DD-PBE0 on HSE06 geometries gives Ge on N's site in β-Si3N4 in P63/m (charge +2, spin 1/2, on the N site with 3 Si at a mean 1.73 Å, about C1 symmetry, nucleus: N with 3 Si at 1.68 to 1.75 Å, 3.02 Å from the atom with the most spin) (remark: this charge is never the stable one) an isotropic ¹⁴N hyperfine coupling a of 18.7 MHz, an axial ¹⁴N hyperfine coupling b (A∥ = a + 2b) of 5.19 MHz, a quadrupole coupling eQVzz/h of ¹⁴N of -1.69 MHz and a net spin on the atom (in its Voronoi cell) of 0.095 electrons.
r²SCAN on HSE06 geometries predicts that a pair made of the N vacancy and interstitial H ($\mathrm{V_{N}}$–$\mathrm{H_{i}}$) in wurtzite GaN in P6$_3$mc (charge +1, spin 1/2, about Cs symmetry, nucleus: N with 4 Ga at 1.92 to 1.95 Å, 1.92 Å from the atom with the most spin, mean of 4 alike) (remark: this charge is never the stable one; in a test radical the isotropic part was over 25% off the all-electron value) has an isotropic ¹⁴N hyperfine coupling a of 20.9 MHz and an axial ¹⁴N hyperfine coupling b (A∥ = a + 2b) of 2.75 MHz.
PBEsol on HSE06 geometries gives a pair made of Ge at the Si position and N at the O position ($\mathrm{Ge_{Si}}$–$\mathrm{N_{O}}$) in low quartz (SiO$_2$) (charge +1, spin 1, about C1 symmetry, nucleus: N with 1 Si at 1.81 Å and 1 Ge at 1.90 Å, part of the defect and with the most spin) an isotropic ¹⁴N hyperfine coupling a of 21.7 MHz, an axial ¹⁴N hyperfine coupling b (A∥ = a + 2b) of -19.6 MHz, a quadrupole coupling eQVzz/h of ¹⁴N of -3.22 MHz and a net spin on the atom (in its Voronoi cell) of 1.625 electrons.
DFT-HSE06 gives a vacancy of N in BN in F-43m (charge 0, spin 1/2, about D2d symmetry, nucleus: N with 4 B at 1.56 Å, 3.89 Å from the atom with the most spin, mean of 8 alike) an isotropic ¹⁴N hyperfine coupling a of 0.94 MHz, an axial ¹⁴N hyperfine coupling b (A∥ = a + 2b) of 0.16 MHz, a quadrupole coupling eQVzz/h of ¹⁴N of -0.02 MHz, a net spin on the atom (in its Voronoi cell) of 0.002 electrons and a net p spin on the atom (in its PAW sphere) of 0.001 electrons.
DFT-HSE06 gives a pair made of N at the O position and interstitial F ($\mathrm{N_{O}}$–$\mathrm{F_{i}}$) in monoclinic HfO$_2$ in P2$_1$/c (charge -1, spin 1/2, on the O site with 3 Hf at a mean 2.08 Å, about C1 symmetry, nucleus: N with 3 Hf at 2.10 to 2.15 Å and 1 F at 2.15 Å, part of the defect and with the most spin) (remark: this charge is never the stable one) an isotropic ¹⁴N hyperfine coupling a of 26.5 MHz, an axial ¹⁴N hyperfine coupling b (A∥ = a + 2b) of 37.6 MHz, a quadrupole coupling eQVzz/h of ¹⁴N of 5.40 MHz, a field-gradient asymmetry η of 0.07, a net spin on the atom (in its Voronoi cell) of 0.797 electrons and a net s spin on the atom (in its PAW sphere) of 0.020 electrons.
DFT-HSE06 gives C on N's site next to a vacancy of Al in wurtzite AlN in P63mc (charge -1, spin 1/2, about Cs symmetry, nucleus: N with 3 Al at 1.87 to 1.89 Å, with the most spin) (remark: this charge is never the stable one) an isotropic ¹⁴N hyperfine coupling a of 30.1 MHz, an axial ¹⁴N hyperfine coupling b (A∥ = a + 2b) of 36.2 MHz, a quadrupole coupling eQVzz/h of ¹⁴N of 5.26 MHz, a field-gradient asymmetry η of 0.04, a net spin on the atom (in its Voronoi cell) of 0.794 electrons and a net s spin on the atom (in its PAW sphere) of 0.021 electrons.
DD-PBE0 on HSE06 geometries gives interstitial N in alpha-Al2O3 in R-3c (charge +2, spin 1/2, about C1 symmetry, nucleus: N with 2 O at 1.33 to 1.37 Å and 1 Al at 1.92 Å, part of the defect and with the most spin) (remark: a lower, rearranged state exists) an isotropic ¹⁴N hyperfine coupling a of 57.7 MHz, an axial ¹⁴N hyperfine coupling b (A∥ = a + 2b) of 45.0 MHz, a quadrupole coupling eQVzz/h of ¹⁴N of 5.27 MHz and a net spin on the atom (in its Voronoi cell) of 0.699 electrons.
DD-PBE0 on HSE06 geometries predicts that the O vacancy ($\mathrm{V_{O}}$) in Si$_2$N$_2$O in Cmc2$_1$ (charge -1, spin 1/2, about C1 symmetry, nucleus: N with 3 Si at 1.71 to 1.83 Å, 3.52 Å from the atom with the most spin) has an isotropic ¹⁴N hyperfine coupling a of 31.3 MHz, an axial ¹⁴N hyperfine coupling b (A∥ = a + 2b) of 1.39 MHz, a quadrupole coupling eQVzz/h of ¹⁴N of -2.27 MHz and a net spin on the atom (in its Voronoi cell) of 0.044 electrons.